{"formula": "LiMoO2(PO4)", "sg": "Pbcn", "xc": "r2SCAN+SOC", "valence spin splitting [meV]": 0.00, "valence spin splitting coefficient α [eV Å]": 0.00, "conduction spin splitting [meV]": 0.00, "conduction spin splitting coefficient α [eV Å]": 0.00}
{"formula": "La₂Co intermetallic", "sg": "No. 166", "xc": "DFT-r2SCAN", "interband ε2 (3 eV)": 15, "interband ε2 (5 eV)": 3.4}
{"formula": "Eu2GeB2O8", "sg": "Pbcn", "xc": "DFT-r2SCAN", "shear modulus [GPa]": 72.4, "Young's modulus [GPa]": 184, "Poisson ratio": 0.27, "density [g/cm³]": 6.16, "hydrostatic bulk modulus [GPa]": 128, "universal anisotropy index": 0.21}
{"formula": "V2RuGa", "sg": "F-43m", "xc": "DFT-r2SCAN", "reflectance (450 nm) [%]": 61, "reflectance (550 nm) [%]": 60, "reflectance (633 nm) [%]": 58, "reflectance (650 nm) [%]": 58}